First-principles data

According to optPBE-vdW, orthorhombic Ca2CoPdZn (Imm2) (fixed Ca2IrPdZn cell) has a density of states within about 0.2 eV of the Fermi level of 0.600 states/eV per atom and a largest spin moment on one atom of 0.114 μB. According to HSE06 hybrid DFT, cubic PuMn2 (Fd-3m) has a density of states within about 0.2 eV of the Fermi level of 1.277 states/eV per atom. According to WC, tetragonal CoNi2Al (P4/mmm) (fixed CoNi2Ga cell) has a density of states within about 0.2 eV of the Fermi level of 1.053 states/eV per atom, a mean Fermi velocity of 2.140 10⁵ m/s, a spin polarisation near the Fermi level of -64.36 % and a largest spin moment on one atom of 1.148 μB. According to WC, TiFe2Al (P4/mmm) (-2.25% biaxial strain in the (100) plane) has a density of states within about 0.2 eV of the Fermi level of 1.202 states/eV per atom, a mean Fermi velocity of 2.010 10⁵ m/s, a spin polarisation near the Fermi level of -11.11 % and a largest spin moment on one atom of 0.085 μB. According to r²SCAN+rVV10, orthorhombic FeCoPBr (Pmm2) has a density of states within about 0.2 eV of the Fermi level of 0.639 states/eV per atom and a mean Fermi velocity of 2.409 10⁵ m/s. At the WC level, tetragonal NbPt5Cu2 (I4/mmm) (remark: doubtful: the average over energy may be far from the value at the Fermi level itself, and can even change the other way) shows a density of states within about 0.2 eV of the Fermi level of 0.463 states/eV per atom. According to DFT-LDA, In2B2P3Sb (R3m) has a density of states within about 0.2 eV of the Fermi level of 0.031 states/eV per atom. At the HSE06 hybrid DFT level, Pt4Cu2InGa (I4/mmm) shows a density of states within about 0.2 eV of the Fermi level of 0.191 states/eV per atom.